Computed values

aqueous conversion of [Ti(C6H11NO4)(OH)2] (distorted octahedral, singlet, ligand bound by 1 alcohol O, 1 alcohol OH, 1 amine N and 1 carboxyl O, protonated at coordinated alcohol O) to [Ti(C6H10NO4)(OH)(H2O)] (octahedral, singlet, ligand bound by 2 alcohol O, 1 amine N and 1 carboxyl O), balanced by liquid water; ligand, in any protonation state: bicinate by r2SCAN-D4/SMD//B3LYP-D4 with no outer waters (remark: not checked against measurements) => standard Gibbs energy change (ΔG°, 25 °C) 1.5 kJ/mol